DFT results

When Cu3Pt (R-3m, #166) is calculated with HSE06, the electronic density of states near the Fermi level (within about 0.2 eV) is 0.248 states/eV per atom and the mean carrier speed at the Fermi energy is 11.49 10⁵ m/s.